RhLa6Te2 (P-62m); DFT-LDA (remark: doubtful: it includes the strain energy of another functional's geometry); formation energy: -0.89 eV per atom
Ru3W (I4/mmm); GGA-PBEsol (remark: without LO-TO splitting); highest zone-center phonon frequency: 206 cm⁻¹
Zn2Cd3S2Te3(100) surface (Imm2), 6.4 Å film; HSE; computed band gap: 1.80 eV
Ti2ZrC3(110) surface (I4/mmm), 8.9 Å film; r²SCAN; density of states within about 0.2 eV of the Fermi level: 0.163 states/eV per atom
IrRh2Zn (I4/mmm), Pt substituting for Ir, 1 in 8; TM; density of states within about 0.4 eV of the Fermi level: 0.799 states/eV per atom
Mg8Bi (I4/mmm); PET-OMat-S (machine-learned potential); bulk modulus: 40 GPa
Ti4GaSn (P-6m2), Al substituting for Ga, 1 in 6; r²SCAN+SOC; density of states within about 0.4 eV of the Fermi level: 0.881 states/eV per atom
IrScLiSb(110) surface (F-43m), 6.8 Å film; HISS; computed band gap: 0.00 eV
GeSiCSn (Pmm2), (100) surface, 12.6 Å film; r²SCAN+SOC (remark: doubtful: it includes the strain energy of another functional's geometry); surface energy: 0.71 J/m²
Pd4BaGe4(001) surface (I4/m), 9.5 Å film; GGA-PBEsol; surface energy: 0.80 J/m²
SbSI (C2/m), Se_I, 1 in 12; OFR2 (remark: doubtful: it includes the strain energy of another functional's geometry); substitution energy: 1.40 eV
Hf2VSe2S4 (C2/m); r²SCAN+rVV10; spin polarisation near the Fermi level: 73.61 %; largest spin moment on one atom: 1.280 μB; energy of mixing from VHf2Se6 and VHf2S6 in the P-31m structure: 1.505 meV/atom
Ga2RhMg3 (Immm); GGA-PBEsol; bulk modulus: 71 GPa
Ti5Zr (P-62m); r²SCAN; density of states within about 0.2 eV of the Fermi level: 1.006 states/eV per atom
NbFe2Pd (P4/mmm); r²SCAN; lattice constant a: 3.853 Å; lattice constant c: 3.723 Å
Al2NiO4 (Fd-3m), Sn_Al, 1 in 16; r²SCAN; lattice constant a: 8.137 Å; mean distance from the doped site to its 6 nearest neighbours: 2.060 Å
PtTiZr2S8 (P2/m); r²SCAN+D3(BJ); computed band gap: 0.60 eV
CrAlSe3 (P21/m); rVV10; computed band gap: 0.88 eV
BiSn3Ag4Ba2 (P-4m2); DFT-LDA; density of states within about 0.4 eV of the Fermi level: 0.457 states/eV per atom
Sn3Nb2S6Se4 (Cm), 2D slab, 2 layers; TASK (remark: doubtful); electron affinity: 5.36 eV
PdSrAs (Cmcm); vdW-DF (remark: doubtful); density of states within about 0.4 eV of the Fermi level: 0.592 states/eV per atom
CdMgS2(11-20) surface (R3m), 4.1 Å film; r²SCAN+D3(BJ)-ATM; ionization potential: 6.54 eV
OsHfAs (P-62m); r²SCAN; density of states within about 0.2 eV of the Fermi level: 0.534 states/eV per atom
ZnCdO2(010) surface (Cmc21), 6.3 Å film; r²SCAN+SOC; ionization potential: 5.50 eV